Computed values

crystal; system; method; shortest Ta-Si distance [Å]; shortest Ta-Ti distance [Å]; Bader charge of the Ta solute [e]; expansion normal to the boundary, relative to the clean one [Å]
Ta substituted for Si at the (131) twin boundary in TiSi2 (C54 structure); 1.37 solute atoms per nm², with a the shortest axis and c the longest; r2SCAN; 2.50; 2.76; 0.63; 0.12